{"compound": "Pb4H6Cl10Si4", "space_group": "P-1", "system": "-1.2% uniaxial strain along [100]", "method": "r2SCAN+D3(BJ)", "remark": "doubtful", "m_h* (harmonic average over directions) [m_0]": 5.249}
{"compound": "MgPbZn2Te4", "space_group": "Amm2", "method": "EV93", "m_h* (harmonic average over directions) [m_0]": 0.562}
{"compound": "MgScAlTe4", "space_group": "I-4", "system": "+0.5% uniaxial strain along [110]", "method": "DFT (PBEsol)", "remark": "doubtful", "m_h* (harmonic average over directions) [m_0]": 0.976}
{"compound": "Y6IrO12", "space_group": "R-3", "system": "+4.5% uniaxial strain along [0001], other dimensions held", "method": "DFT (PBEsol)", "remark": "doubtful", "m_h* (harmonic average over directions) [m_0]": 3.196}
{"compound": "chalcopyrite MgSiN2", "space_group": "I-42d", "system": "+2.4% biaxial strain in the (001) plane", "method": "LAK", "remark": "doubtful", "m_h* (harmonic average over directions) [m_0]": 1.475}
{"compound": "ScCsSe2O8", "space_group": "P-3m1", "method": "MS2", "remark": "doubtful", "m_h* (harmonic average over directions) [m_0]": 3.504}
{"compound": "ordered GeTe0.5S1.5", "space_group": "C2", "system": "+1% uniaxial strain along [010], other dimensions held", "method": "TASK", "m_h* (harmonic average over directions) [m_0]": 1.512}
{"compound": "Ba2SnO4", "space_group": "Fddd", "method": "r2SCAN+D3(BJ)", "remark": "doubtful", "m_h* (harmonic average over directions) [m_0]": 1.932}
{"compound": "BaAu2SiS3Se", "space_group": "C2", "system": "C2 order with 50% unlike pairs", "method": "BEEF-vdW", "m_h* (harmonic average over directions) [m_0]": 0.554}
{"compound": "Sn2ZnS2Se", "space_group": "Cmc2_1", "method": "DFT (PBEsol)", "m_h* (harmonic average over directions) [m_0]": 0.604}
{"compound": "K2BaTa2O7", "space_group": "I4/mmm", "system": "on the lattice of K2SrTa2O7", "method": "DFT (LDA)", "m_h* (harmonic average over directions) [m_0]": 1.474}
{"compound": "AuHg2InS4", "space_group": "Pmn2_1", "method": "DFT (r2SCAN)", "remark": "doubtful", "m_h* (harmonic average over directions) [m_0]": 1.453}
{"compound": "ZrSi4C5", "space_group": "P3m1", "method": "DFT (r2SCAN)", "remark": "doubtful", "m_h* (harmonic average over directions) [m_0]": 0.694}
{"compound": "NaLuTe2", "space_group": "R-3m", "method": "DFT (r2SCAN)", "m_h* (harmonic average over directions) [m_0]": 0.327}
{"compound": "BiTlSeTe", "space_group": "P-6m2", "method": "BEEF-vdW", "m_h* (harmonic average over directions) [m_0]": 0.264, "arithmetic mean of the Voigt and Reuss shear moduli [GPa]": 14.78, "polycrystalline Young's modulus (Hill) [GPa]": 37.98, "stiffness matrix element C11 [GPa]": 50.11, "stiffness matrix element C12 [GPa]": 21.00}
{"compound": "zincblende BP", "method": "DFT (LDA)", "m_h* (harmonic average over directions) [m_0]": 0.282}